Compound	Space group	System	Functional	Result	measured
orthorhombic F5KNaORbTi	Imm2, orthorhombic	-	v2-sregTM	theoretical band gap E_g 4.39 eV	-
zinc-blende MgSe	-	ε_biax = -1.2% in the (111) plane	PBEsol	E_strain 2.033 meV atom⁻¹; mean in-plane stress σ_∥ (positive = tensile) -1.020 GPa	-
cinnabar-type HgSe	P3121	on the lattice of CdSe	HSE06	maximum zone-centre vibrational frequency of the computational cell 225.9 cm-1	-
GaN	-	-1.2% uniaxial strain parallel to [11-20]	evGW0@r²SCAN	theoretical smallest valence-to-conduction band gap at the same k-point 3.435 eV	unstrained GaN (hexagonal, P63mc): band gap 3.45 eV